With DFT-PBE, we obtain for NiZnPCl (space group I-4m2) an atomic volume of 17 Å³/atom. Calculations on hexagonal LiO (space group P63/mmc) ((0001) plane strained biaxially by +1.5%) with DFT (LDA) yield an average high-frequency dielectric constant of 3.192, an orientationally averaged refractive index in the long-wavelength limit of 1.787 and a double refraction (n_e − n_o) of 0.321. When AlSb (F-43m) is measured, the band gap is 1.63 eV (300 K). With TASK, we obtain for AlSb (space group F-43m) a theoretical bandgap of 2.2 eV. Calculations on TaZrPb2O6 (space group P4/mmm) with DFT-PBEsol yield a formation energy of -2.3 eV per atom. Calculations on NiPtCoFe (space group Pmmm) with EAM (force field) (remark: without LO-TO splitting) yield a top zone-centre optical mode of 278 1/cm. With DFT (LDA), we obtain for Al2InSc3N6 (space group C2) a formation energy of -1.6 eV per atom. With PET-OMat-S (machine-learned potential), we obtain for CoNiSi2 (space group P4/mmm) an atomic volume of 11 Å³/atom. Calculations on Cd2Hf3Ca3C2 (space group P-4m2) ((001) plane strained biaxially by +1.5%) with DFT-r2SCAN yield an ε_zz (z normal to the (001) plane) of -1.158 %. Calculations on Sn5CdO6 (space group Pm) with rVV10 yield an atomic volume of 18 Å³/atom. With DFT-PBEsol, we obtain for VTi2HfS8 (space group P2/m) (remark: doubtful: the average over energy may be far from the value at the Fermi level itself, and can even change the other way) a density of electronic states g(E) within roughly 0.4 eV on either side of the Fermi level of 0.340 states/eV per atom. With DFT-PBEsol, we obtain for ZrC (space group P63/mmc) a theoretical bandgap of 0.0 eV. With DFT (LDA), we obtain for Ni6CoMn (space group C2/m) ((001) plane strained biaxially by +1%) a density of electronic states g(E) within roughly 0.2 eV on either side of the Fermi level of 1.510 states/eV per atom, a spin polarization near the Fermi level of -50.18 % and a largest atomic spin magnetic moment of 2.994 μ_B. Calculations on a sheet of SnZnO2 with HSE06@PBE yield a theoretical bandgap of 3.4 eV. With TPSS, we obtain for L11 NiCu (space group R-3m) (remark: doubtful) a density of electronic states g(E) within roughly 0.2 eV on either side of the Fermi level of 0.805 states/eV per atom and a spin polarization near the Fermi level of -22.04 %. With DFT-r2SCAN, we obtain for Nb3VTa2C6 (space group C2/m) ((100) plane strained biaxially by +1.5%) a lattice constant a of 13.62 Å, a lattice constant b of 3.182 Å, a unit-cell parameter c of 6.357 Å, a volumetric mass density of 9.466 g/cm^3, a mean nearest-neighbor separation of 2.179 Å and a shortest V nearest-neighbour distance of 2.182 Å. Calculations on SiGe7 (space group P3m1) (-4.5% uniaxial strain along [0001]) with GFN1-xTB (tight binding) yield an atomic volume of 24 Å³/atom.